Q: What does PBEsol on r²SCAN+rVV10 geometries give for perovskite-phase KTaO₃ ((110) film at 0% biaxial strain, space group Pm-3m, pseudocubic axes a ≤ b) (remark: not checked against measurements)?
A: The mean Born effective charge of O along a is -3.30 e, the mean Born effective charge of O along b is -3.30 e and the mean Born effective charge of O along c is -3.30 e.

Task: estimate the one-shot HSE06 on r²SCAN+rVV10 orbitals and geometries result for a free-standing (011) film of 8 cation layers cut from polar orthorhombic (Pca21) HfO2 (polar axis c, with 1 × (F⁻ added on the positive face and H⁺ added on the negative face) per 37 Å² cell) (remark: not checked against measurements; the bare film is only metastable).
Answer: energy change from the bare film (per pair of charges put on the faces, taking up HF, negative if favorable) -3.359 eV

Q: What does transition-state theory on rev-vdW-DF2//r²SCAN+rVV10 give for the etch step (*O)SiCl3 + Cl2(g) → *OCl + SiCl4(g) (Cl2 breaking the last Si-O back bond; once the site has reacted with 2 HCl) on α-cristobalite SiO₂(101) slab terminated by 4.9 single Si–OH groups per nm² of surface (in-plane cell area of 1.63 nm²) (remark: r2SCAN+rVV10 missed its lab check on barriers; a lower path may exist)?
A: The log10 of the rate of crossing the barrier in s⁻¹ (from the gas at 1 Torr, per free site, 25 °C) is -36.0, the log10 of the rate of crossing the barrier in s⁻¹ (from the gas at 1 Torr, per free site, 250 °C) is -19.8, the log10 of the rate of crossing the barrier in s⁻¹ (from the gas at 1 Torr, per free site, 600 °C) is -11.0, the log10 of the rate constant of crossing the barrier in s⁻¹ (from the adsorbed state, 25 °C) is -30.6, the log10 of the rate constant of crossing the barrier in s⁻¹ (from the adsorbed state, 250 °C) is -12.7 and the log10 of the rate constant of crossing the barrier in s⁻¹ (from the adsorbed state, 600 °C) is -3.2.

Q: What does r2SCAN give for an ordered alloy with Mg on 1 of 16 W sites in W in Im-3m (neutral W15Mg cell of symmetry Pm-3m, in tension along [100], other stresses relaxed)?
A: The distance between the W-W neighbours that the load stretches most (at 12.5% tensile strain) is 3.648 Å, the distance between the W-W neighbours that the load stretches most (at 15% tensile strain) is 3.745 Å, the distance between the W-W neighbours that the load stretches most (at 17.5% tensile strain) is 3.841 Å and the distance between the W-W neighbours that the load stretches most (at 20% tensile strain) is 3.910 Å.